Computed values

compound & case & theory & remark & result \\
\hline
amorphous SiO2 with 4.1 OH per nm² & reaction [C2H3O2]* + Ru(PhEt)(Et-chd) → [C2H3O2]Ru(PhEt)* + Et-chd (Ru(PhEt)(Et-chd) = (1-ethyl-1,4-cyclohexadiene)(ethylbenzene)ruthenium) at a full inhibitor layer of acetic acid (bound by AcOH + OH* → C2H3O2* + H2O; 3.4 per nm²), 1.45 nm² cell & r2SCAN+rVV10 & not checked against measurements; one patch of a glass that a learned potential made; the slab has a lower form & energy of the separated products relative to the separated reactants 2.31 eV \\
reaction Ru(Me-amd)2(CO)2* + O* → Ru(CH3NC(CH3)NCH2)(Me-amd)(CO)2* + OH* on Ru(10-15) & Me-amd: N,N'-dimethylacetamidinate & r2SCAN+rVV10//rev-vdW-DF2 & this method puts whole depositions too far uphill & reaction energy relative to isolated adsorbed species, without coadsorbate interactions 0.10 eV \\
bare Cu(111) & reaction SiH3(NSi2H6) → SiH3* + NSi2H6*, 0.88 nm² cell & rev-vdW-DF2//r2SCAN+rVV10 & not checked against measurements & reaction energy from the separated reactants to the adsorbed products -0.28 eV \\
clean (110) surface of molybdenum & reaction MoO2Cl2 → MoOCl2* + O* at a full inhibitor layer of N,N-dimethylaniline (bound by PhNMe2 → C8H10N* + ½ H2; 2.0 per nm²), 1.54 nm² cell & optB88-vdW//r2SCAN+rVV10 & not checked against measurements & reaction energy from the separated reactants to the adsorbed products -2.28 eV \\
the reaction CCHCHCHCCHCHC* → CCHCHCHC* + CHCHC* on Rh(111) precovered with 3.0 I per nm² & 1.01 nm² cell & r2SCAN+rVV10//rev-vdW-DF2 & not checked against measurements; the slab's lower magnetic state isn't used & reaction energy relative to isolated adsorbed species, without coadsorbate interactions -0.34 eV \\
reaction TiCpCl3* → TiCl3* + (Cp)* on Si-terminated C54-TiSi2(111) & - & RPBE//rev-vdW-DF2 & this method puts whole depositions too far uphill; the surface itself rearranges & reaction energy relative to isolated adsorbed species, without coadsorbate interactions 0.45 eV \\
otherwise H-covered Si(001)-2×1 with unrebonded SB steps & reaction CH3* + H* → CH4(g) (recombinative desorption) at two neighbouring atoms of a step's edge (Ge-CH3 and Ge-H), 4.73 nm² cell & RPBE//r2SCAN+rVV10 & not checked against measurements; a state with two lone dangling bonds may have a lower, spin-polarized form; its electronic state is in doubt & E_rxn to fully separated products 0.69 eV; reaction energy to the adsorbed products, before desorption 0.78 eV; desorption energy of the gaseous product -0.10 eV \\
reaction Sc(CH3C(O)CHC(CH2)O)(acac)* → Sc(acac)* + CH3C(O)CHC(CH2)O* on Al/Sc-terminated Al3Sc(111) & acac: acetylacetonate & r2SCAN+rVV10//rev-vdW-DF2 & this method puts whole depositions too far uphill & reaction energy relative to isolated adsorbed species, without coadsorbate interactions 0.66 eV \\
*CH2CHCHCHO + *O → *CH2CHCHCO + *OH on Ir(211) & - & RPBE//rev-vdW-DF2 & not checked against measurements & reaction energy relative to isolated adsorbed species, without coadsorbate interactions 0.18 eV \\
amorphous Si3N4 with surface densities of 4.3 NH2 and 4.3 NH per nm² & reaction N-H* + MoCl5 → N-MoCl4* + HCl at a full inhibitor layer of trichloro(propyl)silane (bound by Si(nPr)Cl3 + H* → SiC3H7Cl2* + HCl; 2.6 per nm²), 1.16 nm² cell & optB88-vdW//r2SCAN+rVV10 & not checked against measurements; its edge-sharing tetrahedra may be unusually reactive; one patch of a glass that a learned potential made; the slab has a lower form & reaction energy from the separated reactants to the adsorbed products 1.04 eV; energy of the separated products relative to the separated reactants 0.63 eV \\
reaction Al(CH3)2(Cp)* → Al(CH3)2* + (Cp)* on Al/Ir-terminated IrAl(110) & - & optB88-vdW//rev-vdW-DF2 & this method puts whole depositions too far uphill & reaction energy relative to isolated adsorbed species, without coadsorbate interactions 0.19 eV \\
Re(0001) at a terrace loading of 1.0 Br/nm² & etch step *ReBr2 + *Br → ReBr3(g) (the Re is an adatom, and takes Br from the terrace), 1.05 nm² cell & r2SCAN+rVV10 & not checked against measurements; the initial surface has a lower form & reaction energy to the adsorbed products, before desorption 1.13 eV; energy change to the adsorbed product in its lowest-energy binding mode found 0.88 eV \\
clean (110) surface of tungsten & reaction HfCp(NMe2)3 → C11H22HfN3* + H* (by C-H scission; HfCp(NMe2)3 = (cyclopentadienyl)tris(dimethylamido)hafnium), 1.13 nm² cell & rev-vdW-DF2//r2SCAN+rVV10 & not checked against measurements & reaction energy from the separated reactants to the adsorbed products -3.69 eV \\
amorphous HfO2 surface with an OH density of 6.7 nm⁻² & reaction [C4H4N]* + HfCl4 → Cl* + [C4H4N]HfCl3 at a full inhibitor layer of pyrrole (bound by pyrrole + OH* → C4H4N* + H2O; 3.3 per nm²), 1.19 nm² cell & rev-vdW-DF2//r2SCAN+rVV10 & not checked against measurements; in the adsorbed product the ligand only bridges to the surface; one patch of a glass that a learned potential made; other bonds change too & reaction energy from the separated reactants to the adsorbed products -0.76 eV \\